Calculated properties

| crystal | space group | case | functional | remark | result |
|---|---|---|---|---|---|
| H at an O vacancy site in amorphous In Zn oxide with In and Zn in the atomic ratio 1:3 | - | - | HSE06 (relaxed in HSE06) | a learned potential made the glass; not checked against measurements | standard deviation over sites of the reaction energy per H for filling the vacancy from H2 gas, charge state 0 empty and +1 filled, Fermi level at the CBM 0.28 eV; standard deviation over sites of the reaction energy per H for filling the vacancy from H2 gas, charge state +2 empty and +1 filled, Fermi level at the CBM 0.39 eV |
| rhodium cluster containing 4 atoms, supported on molybdenum(110) | - | lowest-energy isomer identified, without surface reaction | r2SCAN+rVV10 | this method missed its lab check | energy per atom to break the cluster up completely into isolated adatoms on the surface 0.14 eV; ΔE for detaching one adatom to infinite separation on the surface 0.28 eV; formation energy per atom with respect to bulk metal -0.35 eV; E_bind per atom, free-atom reference (positive = stable) 6.13 eV; fragmentation energy, N → 2 + 2 atoms, both fragments adsorbed 0.45 eV |
| Mg and Zr co-doped wurtzite GaN (12.5% and 12.5% of cation sites, respectively) | - | zero external stress, random alloy modelled by one Ga36Mg6Zr6N48 SQS, no domain walls | HSE06 | the same calculation in r2SCAN+rVV10 missed its lab check | d33 9.0 pm/V; d31 -3.5 pm/V; d15 -3.1 pm/V; substrate-clamped piezoelectric response d33,f along c 6.16 pm/V |
| GaCl3 adsorbate on the clean (111) surface of iridium | - | adsorbed as the whole molecule, 0.98 per square nanometre | rev-vdW-DF2 | the same calculation in r2SCAN+rVV10 missed its lab check; counts from the monomer, though the vapour can be largely dimers; at best metastable, as a reacted form is lower in r2SCAN+rVV10 | E_ad (negative values indicate attraction to the surface) -2.20 eV |
| TiN | #225 | open ledge along [11-2] on the (111) surface terminated by the N layer, from the stepped (375) surface with 7.4 Å wide terraces, unreconstructed steps one layer high, edge termination most favoured by PBEsol at the middle of the chemical potential range, with 3-coordinate N as its most undercoordinated atom, 1 N missing per step period compared with the crystal and its terraces | LDA on rescaled PBEsol geometries | such dipoles came out smaller than the few measured ones | dipole moment per step-edge period μ_step (positive for a work function decrease) 2.360 D |
| gaseous LaCl2(SH) | - | - | PBE0-D3(BJ) | - | electric dipole moment 0.85 D; energy of the highest-lying occupied molecular orbital -7.65 eV; calculated ε_LUMO − ε_HOMO 5.18 eV; ZPE 26.3 kJ/mol; S°(298 K) 383 J/(mol K); harmonic vibrational frequency of the most intense IR band 323 cm^-1 |
| gaseous SbCl2Br | - | name: bromodichloroantimony | binary-encounter-Bethe (BEB) theory on Hartree-Fock orbitals with an ωB97M-V threshold | not checked against measurements | σ_ion (total, electron impact, 100 eV) 13.0 Å²; σ_ion (total, electron impact, 200 eV) 9.83 Å²; σ_ion (total, electron impact, 500 eV) 5.53 Å²; σ_ion (total, electron impact, 1000 eV) 3.29 Å² |
| the reaction CH3CHNCH3* → CH3CNCH3* + H* on Al/Ir-terminated IrAl(110) | - | - | rev-vdW-DF2 | this method missed its lab check | E_TS − E_IS, with the adsorbed reactant as initial state 0.50 eV; saddle-point energy with respect to the gaseous reactant -0.98 eV |
| CrB-type YGe | - | structure optimized with r2SCAN, axes chosen so that b > a > c | r2SCAN | - | ⟨v_F⟩ 5.59 ×10⁵ m/s |
| Si | #227 | ordered alloy with arsenic at a site fraction x = 1/8 on the silicon sublattice, neutral Si7As supercell, space group P-43m, (111)[11-2] shear, all other stress components relaxed | r2SCAN | - | ΔV/V_0 at shear strain γ = 21% -1.4 %; ΔV/V_0 at shear strain γ = 24.5% -2.0 %; ΔV/V_0 at shear strain γ = 28% -2.7 %; ΔV/V_0 at shear strain γ = 31.5% -3.4 %; ΔV/V_0 at shear strain γ = 35% -4.1 %; ΔV/V_0 at shear strain γ = 38.5% -5.1 % |
| breakup of a free Al(SiH3) molecule into atomic aluminum and SiH3⁻ on electron capture | - | - | B2GP-PLYP-D3(BJ)//ωB97X-D3(BJ) | not checked against measurements | thermodynamic energy threshold E_thr at 0 K 1.14 eV |
| a-SiO2 with a surface OH coverage of 4.1 per nm² | - | reaction O-H* + Ru(C6H6)(chd) → O-Ru(C6H6)(chd·H)* (Ru(C6H6)(chd) = (benzene)(1,3-cyclohexadiene)ruthenium) at a full inhibitor layer of bis(dimethylamino)dimethylsilane (bound by SiMe2(NMe2)2 + H* → SiC4H12N* + C2H7N; 2.1 per nm²), less one molecule per cell,, surface cell area 1.45 nm², p = 10 Pa | transition-state theory on ωB97M-V//r2SCAN+rVV10 | not checked against measurements; from a constrained structure, not a true saddle; one patch of a glass that a learned potential made; the product can fall back, so it assumes a further step that takes 1 s; the reference layer relaxed to a lower form; the slab has a lower form; with estimated vibrations | base-10 logarithm of the per-site net rate in s⁻¹ at 150 °C, assuming no competing reactions -15.3; base-10 logarithm of the per-site net rate in s⁻¹ at 250 °C, assuming no competing reactions -12.7; base-10 logarithm of the per-site net rate in s⁻¹ at 350 °C, assuming no competing reactions -12.0 |
| reaction Mo(PF3)6(g) + 2 SiH2I2(g) → MoSi2(s) + 6 PF3(g) + 4 HI(g) | - | - | ωB97M-V with measured sublimation enthalpies and rev-vdW-DF2's formation energy of the solid | this method missed its lab check | reaction enthalpy at 298 K 3.04 eV |
| substrate-free HfO2 film 5 cation layers thick, cut parallel to the (101) plane of the tetragonal P42/nmc crystal | - | indexed with a = 3.6 Å, b = 3.6 Å, c = 5.2 Å, 4 × (O → 2 F) per 45 Å² surface cell on each side | PBEsol on r2SCAN+rVV10 geometries | not checked against measurements | energy of the parent bulk crystal relative to the bulk monoclinic (P21/c) phase 134.8 meV per cation |
| a rearranged form of hydroxylated hexagonal La2O3(0001), with OH, after replacing 7.5 OH per nm² by Cl | - | 1.20 nm² cell | r2SCAN+rVV10 | a rebuilt layer, which a real surface needn't reach; from a provisional projection | baseline mean ICOHP per surviving La–O back bond, prior to modification, surface La that goes on to bond 3 added Cl -3.31 eV; back-bond strength as mean ICOHP after modification, intact La–O bonds of surface La bonded to 3 added Cl -3.19 eV |
| gas-phase dissociative electron attachment e⁻ + SiEt(NMe2)3 → SiEt(NMe2)2⁻ + NMe2 | - | - | ωB97M-V//ωB97X-D3(BJ) | not checked against measurements | thermodynamic energy threshold E_thr at 0 K 3.18 eV |